{"formula": "Al3Cu2Mg", "sg": "P4/mmm, no. 123", "xc": "DFT (r2SCAN)", "volume per atom [Å3/atom]": 14.8}
{"formula": "PbCaBa2Te4", "sg": "P2/m, no. 10", "xc": "DFT (PBEsol)", "directionally averaged hole effective mass (harmonic mean) [mₑ]": 0.536, "modulus of rigidity (Hill average) [GPa]": 19.87, "VRH Young's modulus [GPa]": 50.53, "Poisson's ratio (Hill)": 0.271, "longitudinal acoustic velocity (polycrystalline average) [km s⁻¹]": 3.304}
{"formula": "NiSc2As", "sg": "Amm2, no. 38", "case": "(001) in-plane biaxial strain of -1%", "xc": "DFT (r2SCAN)", "a [angstrom]": 3.797, "lattice parameter b [angstrom]": 3.668, "unit cell dimension c [angstrom]": 10.01, "crystal density [g/cc]": 5.325, "mean NN distance [angstrom]": 2.589, "minimum first-shell coordination distance d_min of Sc [angstrom]": 2.696}
{"formula": "HfMgN2", "sg": "Pnma, no. 62", "xc": "DFT (PBEsol)", "min. optical phonon freq. at Γ (imag. as negative) [cm-1]": 80.07, "average lattice thermal conductivity at 300 K [W/mK]": 23.37, "direction-averaged lattice contribution to the thermal conductivity at 300 K with every element isotopically pure [W/mK]": 23.75}